DFT results

crystal	case	theory	remark	mean reaction energy (from zero up to this coverage) [eV]
Cl/Pt(111) with 5.0 Cl atoms nm⁻² adsorbed on the originally clean surface	reaction Cl(g) → Cl(surface), 0.80 nm² supercell	rev-vdW-DF2//r2SCAN+rVV10	r2SCAN+rVV10 missed its lab check; r2SCAN+rVV10's magnetism here may be an artefact	-2.78